Computed values

Formula	Space group	Case	Method	r2SCAN E_ads(NH3, molecular) [eV]
ordered YSe0.75S0.25	Cmmm	(201) slab	r2SCAN	-0.91
Ca2LaAu3	Cmmm	(010) surface	r2SCAN	-0.78
Bi4InSe7	P-3m1	(0001) surface	r2SCAN	-0.07
Ga4Co3Mn	P4/mmm	(112) slab	r2SCAN	-0.74